According to a mean-field microkinetic model on rev-vdW-DF2 (worse than guessing on published processes), thermal ALD of Mo on Mo(321) from MoO2I2, then N2H4 (doses: 10 Pa for 2 s then 100 Pa for 10 s, with 5 s purges) (remark: this model missed its lab check; every site acts as a step edge in the model; saturation is unsure, as dense layers rebuild the surface; no growth of Mo, with solid MoO2 favoured; that may be false, as this functional puts deposition too far uphill; the precursor alone deposits more if its residues can form a compound) has a net Mo growth per cycle (300 °C) of 0.00 atoms/nm².
At the a mean-field microkinetic model on r²SCAN+rVV10//rev-vdW-DF2 (worse than guessing on published processes) level, thermal ALD of Mo3Si on Si-terminated Mo3Si(110) from MoH2Cp2, then SiHCl3, then H2 (doses: 10 Pa for 2 s then 100 Pa for 10 s then 100 Pa for 10 s, with 5 s purges) (remark: this model missed its lab check; growth from the precursor alone may be false; the model has no sink for the precursor's carbon, so any that stays limits growth; some by-products' volatility is assumed; no growth of Mo3Si, with solid SiC favoured; that may be false, as this functional puts deposition too far uphill) shows a net Mo growth per cycle (400 °C) of 0.00 atoms/nm² and a net Si growth per cycle (400 °C) of 0.00 atoms/nm².
According to a mean-field microkinetic model on r²SCAN+rVV10//rev-vdW-DF2 (worse than guessing on published processes), thermally activated (plasma-free) ALD of MoSi2 on tetragonal MoSi2(112) with Si termination, exposures in the order MoCl4, SiHCl3, H2 (doses: 10 Pa for 2 s then 100 Pa for 10 s then 100 Pa for 10 s, with 5 s purges) (remark: this model missed its lab check; some by-products' volatility is assumed; self-limited growth, off the film's composition; the amount may depend on the film's assumed reach) has a net Mo growth per cycle (400 °C) of 0.17 atoms/nm² and a net Si growth per cycle (400 °C) of 0.099 atoms/nm².